First-principles data

bcc Mo Σ5 (210)[001] symmetrical tilt grain boundary with Ar impurity, one solute atom per 0.89 nm²
functional: DFT-PBEsol
remark: only its sign in r2SCAN was checked against measurements
Rice-Wang change in the work of separation per solute atom (negative if embrittling) (solute left where the cleavage finds it): -6.17 eV